With PBE0-D3(BJ)//ωB97X-D3(BJ), we obtain for the product complex of the gas-phase ligand exchange Ir(EtCp)(CO)2 + Al(CH3)3 → Ir(CH3)(CO)2 + Al(EtCp)(CH3)2 (singlet state) (remark: not checked against measurements) a relative enthalpy at 298 K (vs. separated reactants) of -13.5 kJ mol⁻¹.
With HSE06 ΔSCF on r2SCAN+rVV10 geometries, we obtain for a C atom (bonded to 2 F and C; one of 2 alike) of intact adsorbed hexafluorobutadiene on clean anatase TiO2(101) (adsorbate coverage of 0.86 per nm²) (remark: its lab check passed, but had no case like this; at best metastable, as a reacted form is lower; less sure, as electrons probably drifted into a level that the hole pulls down) a C 1s core ionization energy (relative to the vacuum level of the surface with no adsorbate, calibrated using one experimental peak) of 296.08 eV.
Calculations on an adsorbed H atom on the Al-terminated RuAl(100) surface precovered with 3.7 N(CH3)2/nm² (in-plane cell area 1.07 nm²) with rev-vdW-DF2 (remark: this method missed its lab check on clean surfaces; the layer has a lower arrangement that the search missed) yield a formation energy relative to H2(g) of -0.22 eV and a change in adsorbate binding energy from the clean surface (positive = weakened, negative = strengthened) of -0.03 eV.
With transition-state theory on HSE06-D3(BJ)//r2SCAN+rVV10, we obtain for the reaction GeH4(g) → GeH3* + H* (dissociative adsorption; GeH3 goes to the In atom and H to the As atom) at two bonded surface atoms (bare In and bare As) on clean InAs(110) (1.57 nm² cell) (remark: r2SCAN+rVV10 missed its lab check on barriers) a log10 r (r in s⁻¹ per free site), from the gas phase at 1 Torr and 400 °C of -2.7, a log10 r (r in s⁻¹ per free site), from the gas phase at 1 Torr and 550 °C of -1.5, a log10 r (r in s⁻¹ per free site), from the gas phase at 1 Torr and 700 °C of -0.6, a log10 k (s⁻¹) for barrier crossing from the adsorbed state, 400 °C of 3.4, a log10 k (s⁻¹) for barrier crossing from the adsorbed state, 550 °C of 5.1 and a log10 k (s⁻¹) for barrier crossing from the adsorbed state, 700 °C of 6.2.
Calculations on a C atom (in C11H20O2; bonded to 3 H and C; one of 6 alike) of reacted 2,2,6,6-tetramethyl-3,5-heptanedione (enol) (inserted into a surface Si-N bond) on Si3N4 (amorphous, 4.3 NH2 + 4.3 NH per nm²) (adsorbate coverage of 0.43 per nm²) with PBEsol ΔSCF on r2SCAN+rVV10 geometries (remark: not checked against measurements; one small patch, and a learned potential made the glass; the surface is metastable, as it has a lower form; other products may be lower) yield a core-level C 1s binding-energy shift (relative to C bonded to 3 H and C in gaseous Hthd, a mean over 6 such atoms) of -1.79 eV.
With r2SCAN, we obtain for beryllium monoxide (BeO) (space group P63mc, No. 186) (wurtzite, uniaxial tension along [10-10], all other stress components relaxed) an E (small strain) of 413 GPa.
Calculations on the reactant complex of the gas-phase abstraction Sc(Me-amd)3 + CH3 → Sc(CH3NC(CH2)NCH3)(Me-amd)2 + CH4 (doublet; Me-amd: N,N'-dimethylacetamidinate) with PBE0-D3(BJ)//ωB97X-D3(BJ) (remark: not checked against measurements) yield a relative enthalpy at 298 K (vs. separated reactants) of -10.7 kJ mol⁻¹.
Calculations on the reaction Ni(CH2CHCH2)(Cp)* → Ni(CH2CHCH)(Cp)* + H* on Ni-terminated δ-Ni2Si(100) (axes b < a < c) precovered with 1.9 CH2CHCH2 per nm² (in-plane cell area 1.05 nm²) with rev-vdW-DF2 (remark: this method missed its lab check on clean surfaces' barriers; the layer rearranges into a higher form than its reference, and a lower one may exist) yield a transition-state energy referenced to the vapor-phase reactant of -1.29 eV.
Calculations on an isolated Co adatom on Cu(100) with 25% W in the top layer with transition-state theory on r2SCAN+rVV10 with PBEsol's prefactor (remark: not checked against measurements; the adatom is metastable, as it's lower once it enters or rearranges the surface; the adatom is partly embedded, or the surface buckles under it; probably depends on the cell's size; the added element's arrangement is assumed; the prefactor is assumed, and may be tenfold off) yield a hopping rate per path in the second easiest direction at 25 °C of 4.2 s⁻¹, a hopping rate per path in the second easiest direction at 100 °C of 1100 s⁻¹, a hopping rate per path in the second easiest direction at 250 °C of 600000 s⁻¹ and a hopping rate per path in the second easiest direction at 400 °C of 2e+07 s⁻¹.
Calculations on antipolar orthorhombic (Pbca) Hf0.5Zr0.5O2 with uncompensated vacancies on 1.56% of the O sites (clamped to the polar phase's (111) plane at 0% biaxial strain, in its own lowest orientation, one quasi-random Hf16Zr16O63 cell) with r2SCAN+rVV10 (remark: not checked against measurements) yield a film energy relative to the polar orthorhombic phase (Pca2_1) film of -17.6 meV per formula unit.
With r2SCAN, we obtain for a vacancy on the O sublattice adjacent to a Si substitutional on La in A-lanthanum sesquioxide (defect charge +3, sites: O (6 × La at 2.73 Å) and O (4 × La at 2.37–2.45 Å)) a Bader atomic charge at a single O site (distance to defect centre: 1.5 Å) of -1.39 e, a Bader atomic charge at a single La site (distance to defect centre: 2.0 Å) of 2.11 e, a Bader atomic charge at a single La site (distance to defect centre: 2.3 Å) of 2.11 e, a Bader atomic charge at a single O site (distance to defect centre: 2.4 Å) of -1.56 e, a Bader atomic charge at a single La site (distance to defect centre: 2.9 Å) of 2.07 e and a Bader atomic charge at a single O site (distance to defect centre: 3.2 Å) of -1.57 e.
Calculations on an O atom (bonded to 3 Ga; 3.23 Å from the defect) at an O vacancy (charge +2; the missing O was bonded to 3 Ga; nearest metals Ga at 1.7 Å, Ga at 1.9 Å, Ga at 2.5 Å, Ga at 3.3 Å and Zn at 3.3 Å) in amorphous Ga-Zn-O with Ga:Zn = 2:1 with HSE06 on r2SCAN geometries (remark: such values missed their lab check; a learned potential made the glass; includes a lasting rearrangement of the glass) yield a ¹⁷O NMR quadrupolar coupling parameter C_Q of 5.32 MHz.